Simulation summary

According to r2SCAN+U, alpha-calcium chromite has a G of 71 GPa and an E of 182 GPa.
According to DFT-r2SCAN, Y2MnNi3 in P-3m1 has a G of 44 GPa and an E of 115 GPa.
According to r2SCAN+D4, C₂₀H₂O₁₀N₂₀Se₁₈ in P-1 has a G of 4 GPa.
At the r2SCAN+rVV10 level, Cs₈Pb₇ZnO₁₂ in R3 shows a G of 9 GPa and an E of 24 GPa.
According to DFT-r2SCAN, Cr₃Be₃C in Fd-3m has a G of 156 GPa and an E of 354 GPa.
According to DFT-r2SCAN, CuMnTeS in P3m1 has a G of 11 GPa and an E of 30 GPa.
At the DFT-r2SCAN level, Ni₃Pt₄ in R3 shows a G of 67 GPa and an E of 182 GPa.
At the DFT-r2SCAN level, V₄MnCo₃ in Im-3m shows a G of 108 GPa and an E of 276 GPa.
At the DFT-r2SCAN level, Th4Pt3AuCdBi in Pm shows a G of 32 GPa and an E of 88 GPa.
At the r2SCAN+rVV10 level, Zn₂SnAs₂Po in P3m1 shows a G of 25 GPa and an E of 65 GPa.
According to DFT-r2SCAN, FeNi₄Ga₆ in Immm has a G of 68 GPa and an E of 177 GPa.
According to DFT-r2SCAN, Co₄Ni in R-3m has a G of 109 GPa and an E of 280 GPa.
According to DFT-r2SCAN, LiScSn in F-43m has a G of 36 GPa and an E of 90 GPa.
At the DFT-r2SCAN level, Cu₃Be in Fm-3m shows a G of 35 GPa and an E of 98 GPa.
At the DFT-r2SCAN level, calcium carbonate in C2/c shows a G of 61 GPa and an E of 153 GPa. In the lab, CaCO3 (R-3c) shows a Young's modulus of 88.3 GPa (polycrystal, pressed powder compact, 8 um particles, extrapolated to zero porosity, beam bending). In the lab, CaCO3 (calcite, R-3c) shows a shear modulus of 32 GPa (isotropic polycrystal average).
At the r2SCAN+U level, Cs₁₂Ba₆MnMo₁₁O₄₈ in P1 shows a G of 15 GPa and an E of 40 GPa.